(010)-oriented orthorhombic PdLi2O2 surface (space group #71), slab thickness = 7.6 Å | HSE06@PBE | electron affinity: 2.7 eV